Within DFT-PBEsol, the band of the Hf-O stretch of O bonded to Hf and Si (mixed with the symmetric Si-Cl stretch of Cl bonded to Si; skeletal bend at Si bonded to three Cl and O; one mode per cell) at the reacting site after the step Hf-O-H* + SiCl4 → Hf-O-SiCl3* + HCl (earlier: HfCl4 binds at O-H and loses Cl as HCl, then H2O replaces the grafted group's Cl with OH, releasing HCl (three times)) on (101)-oriented alpha-cristobalite SiO₂ with 4.9 Q3 Si-OH surface sites per nm² (1.6 nm² cell) (remark: another conformer than in r2SCAN+rVV10; the product may have lower forms) is found to have a mean internuclear distance r of the bonds taking part in the stretch of 1.953 Å.